At the ωB97M-V//r²SCAN+rVV10 level, the reaction O-H* + Ru(tmm)(CO)3 → O-Ru(CO)3(tmm·H)* (Ru(tmm)(CO)3 = tricarbonyl(trimethylenemethane)ruthenium) at a full inhibitor layer of butylphosphonic acid (bound by BuPO3H2 + OH* → PC4H10O3* + H2O; 3.4 per nm²) on OH-terminated amorphous SiO2 (4.1 OH nm⁻²) (surface cell area 1.45 nm²) (remark: not checked against measurements; a structure isn't fully relaxed; from a constrained structure, not a true saddle; one patch of a glass that a learned potential made; the slab has a lower form) shows a transition-state energy relative to the separated reactants of 2.66 eV, an activation barrier relative to the adsorbed state of 3.50 eV and a shift of the transition-state energy by the inhibitor, inhibited less uninhibited surface, each at its best site of 2.53 eV.
At the rev-vdW-DF2//r²SCAN+rVV10 level, the reaction Hf(NMe2)4 → Hf(NMe2)3* + NMe2* (Hf(NMe2)4 = tetrakis(dimethylamido)hafnium) at a full inhibitor layer of acetic acid (bound by AcOH → C2H3O* + O* + ½ H2; 3.9 per nm²) on clean (110) facet of Mo (surface cell area 1.54 nm²) (remark: not checked against measurements; an unconfirmed saddle) shows a transition-state energy relative to the separated reactants of 0.11 eV, an activation barrier relative to the adsorbed state of 0.87 eV and a shift of the transition-state energy by the inhibitor, inhibited less uninhibited surface, each at its best site of 2.85 eV.
According to optB88-vdW//r²SCAN+rVV10, the reaction [C6H17N2Si]* + RuCp2 → C5H5* + [C6H17N2Si]Ru(C5H5)* (RuCp2 = bis(cyclopentadienyl)ruthenium) at a full inhibitor layer of bis(dimethylamino)dimethylsilane (bound by SiMe2(NMe2)2 → SiC6H17N2* + ½ H2; 1.9 per nm²), less one molecule per cell, on bare Ru(0001) (1.57 nm² cell) (remark: not checked against measurements; from a constrained structure, not a true saddle) has a transition-state energy relative to the separated reactants of 0.63 eV and an activation barrier relative to the adsorbed state of 1.79 eV.
At the PBE0-D3(BJ) on r²SCAN+rVV10 geometries level, the reaction Si-N + H2S → Si-SH + H-N of one molecule with one Si-N bond in Si3N4 (amorphous) (scission of a representative 1.74 Å bond, with 4 N around the attacked silicon and 3 Si around the leaving nitrogen, whose other bonds lie 109° and 130° from it) (remark: barely checked against measurements; a learned potential made the glass; other bonds change too; probably about 0.2 eV too low, to judge by coupled cluster on molecules; the attacked bond doesn't fully break) shows a TS energy (relative to the isolated molecule and bare glass) of 4.05 eV.
According to PBE0-D3(BJ) on r²SCAN+rVV10 geometries, the reaction Si-O + H2O → Si-OH + H-O of one molecule with one Si-O bond in low-k organosilicate glass (SiCOH) with a 1:1 CH3:Si ratio (Si22C22O33H66 supercell) (mean value for 3 representative bonds) (remark: barely checked against measurements; the glass is a bond-switching model; probably about 0.2 eV too low, to judge by coupled cluster on molecules) has a TS energy (relative to the isolated molecule and bare glass) of 1.38 eV and an E_act with respect to the molecule's most favorable state next to the bond of 1.62 eV.
According to r²SCAN+rVV10, the reaction HfCp(NMe2)3 → C11H22HfN3* + H* (by C-H scission; HfCp(NMe2)3 = (cyclopentadienyl)tris(dimethylamido)hafnium) at a full inhibitor layer of butylamine (bound by BuNH2 → C4H10N* + ½ H2; 6.1 per nm²) on bare Cu(111) (1.48 nm² cell) (remark: not checked against measurements; a surface atom is drawn up, over an unknown barrier; from a constrained structure, not a true saddle) has a transition-state energy relative to the separated reactants of 4.06 eV, an activation barrier relative to the adsorbed state of 4.54 eV and a shift of the transition-state energy by the inhibitor, inhibited less uninhibited surface, each at its best site of 4.71 eV.
According to RPBE//r²SCAN+rVV10, the reaction Mo(C6H6)2 → C12H11Mo* + H* (by C-H scission, with the H going to the surface's N) on bare TiN(100) surface (surface cell area 1.16 nm²) (remark: r2SCAN+rVV10 missed its lab check on barriers; a structure isn't fully relaxed) has a transition-state energy relative to the separated reactants of 1.80 eV.
According to optB88-vdW//r²SCAN+rVV10, the reaction [C5H6O2]H* + MoCl5 → [C5H6O2]MoCl4* + HCl at a full inhibitor layer of acetylacetone (enol) (bound by Hacac → C5H7O2* + ½ H2; 2.4 per nm²) on clean (111) facet of Pt (surface cell area 1.67 nm²) (remark: not checked against measurements) has a transition-state energy relative to the separated reactants of -0.11 eV, an activation barrier relative to the adsorbed state of 0.79 eV, a final-state energy with products adsorbed, relative to reactants at infinite separation of -0.55 eV and a reaction energy to the fully separated products, referenced to the separated reactants of -0.08 eV.
At the rev-vdW-DF2//r²SCAN+rVV10 level, the reaction O-H* + Ru(PhEt)(Et-chd) → O-Ru(Et-chd)(PhEt·H)* (Ru(PhEt)(Et-chd) = (1-ethyl-1,4-cyclohexadiene)(ethylbenzene)ruthenium) on amorphous WO3, OH coverage 4.1 nm⁻² (native WOx model) (surface cell area 1.46 nm²) (remark: r2SCAN+rVV10 missed its lab check on barriers; a lower path may exist; one patch of a glass that a learned potential made) shows a transition-state energy relative to the separated reactants of -0.32 eV and a largest local barrier along the path, from an on-path minimum of 1.07 eV.
At the rev-vdW-DF2//r²SCAN+rVV10 level, the reaction Ru(dmpd)2 → Ru(dmpd)* + dmpd* (Ru(dmpd)2 = bis(2,4-dimethylpentadienyl)ruthenium) on a-MoO3 with 4.1 OH/nm² (Mo native oxide model) (surface cell area 1.46 nm²) (remark: r2SCAN+rVV10 missed its lab check on barriers; from a constrained structure, not a true saddle; one patch of a glass that a learned potential made) shows a transition-state energy relative to the separated reactants of 0.99 eV.
At the r²SCAN on r²SCAN+rVV10 geometries level, the reaction Si-N + HF → Si-F + H-N of one molecule with one Si-N bond in amorphous SiBCN with 8% H (modelled as Si28B24N54C8H10) (at one 1.74 Å bond picked as typical, with the attacked Si bonded to 4 N, and the leaving N to 1 B and 2 Si at angles of 116° and 121° to the bond) (remark: barely checked against measurements; the glass is a bond-switching model; other bonds change too; this glass's gap and easiest reactions may be those of defects; probably about 0.2 eV too low, to judge by coupled cluster on molecules; the attacked bond doesn't fully break) shows a TS energy (relative to the isolated molecule and bare glass) of 0.97 eV and an E_act with respect to the molecule's most favorable state next to the bond of 0.69 eV.
According to r²SCAN+rVV10, the reaction O-H* + MoO2Cl2 → O-MoO2Cl* + HCl at a full inhibitor layer of ethanol (bound by EtOH + OH* → C2H5O* + H2O; 5.4 per nm²) on OH-terminated amorphous Al2O3 (7.2 OH nm⁻²) (surface cell area 1.11 nm²) (remark: not checked against measurements; one patch of a glass that a learned potential made; the slab has a lower form) has a transition-state energy relative to the separated reactants of -0.38 eV, an activation barrier relative to the adsorbed state of 0.52 eV, a final-state energy with products adsorbed, relative to reactants at infinite separation of -0.41 eV and a reaction energy to the fully separated products, referenced to the separated reactants of -0.62 eV.